Simulation summary

With DFT (r2SCAN), we obtain for the (310) surface of ScTi5N3 (Pmn21) an E_surf of 2.5 J m⁻².

Calculations on an orthorhombic LaMg2Ru(112) slab (Cmcm) with DFT (r2SCAN) yield an E_surf of 0.8 J m⁻².

With r2SCAN+rVV10, we obtain for an orthorhombic Y2C2Te(110) slab (Cmcm) an E_surf of 1.1 J m⁻².

Calculations on a tetragonal ScZr2Al(112) slab (I4/mmm) with DFT (r2SCAN) yield an E_surf of 1.6 J m⁻².

With r2SCAN+rVV10, we obtain for the (111) surface of LaCuAs2 (P4/nmm) an E_surf of 1.2 J m⁻².

Calculations on a monoclinic Mg4BeGa4(001) slab (C2/m) with DFT (r2SCAN) yield an E_surf of 1.0 J m⁻².

Calculations on a cubic Sc7O8(100) slab (Fm-3m) with DFT (r2SCAN) yield an E_surf of 1.1 J m⁻².

Calculations on a tetragonal SrAgGa6(112) slab (P4/mmm) with DFT (r2SCAN) yield an E_surf of 0.9 J m⁻².

Calculations on a rhombohedral CsBiTe2(10-17) slab (R-3m) with r2SCAN+rVV10 yield an E_surf of 0.3 J m⁻².

With DFT (r2SCAN), we obtain for an orthorhombic Ti3Mo2Tc2(171) slab (Cmcm) an E_surf of 2.6 J m⁻².

With r2SCAN+rVV10, we obtain for a monoclinic Cu2Te3(112) slab (C2/m) an E_surf of 0.4 J m⁻².

Calculations on the (110) surface of Nb2Co3Rh3 (Im-3m) with DFT (r2SCAN) yield an E_surf of 2.5 J m⁻².

With DFT (r2SCAN), we obtain for an orthorhombic Ti2BO(010) slab (Cmcm) an E_surf of 1.0 J m⁻².

Calculations on a cubic Ti13Ir4Pd15N6(111) slab (Pm-3m) with DFT-PBEsol yield an E_surf of 2.2 J m⁻².

With DFT (r2SCAN), we obtain for an orthorhombic TaFeCo(211) slab (Imma) an E_surf of 2.9 J m⁻².

Calculations on a monoclinic HfMo7N12(11-4) slab (Cm) with DFT-PBEsol yield an E_surf of 1.9 J m⁻².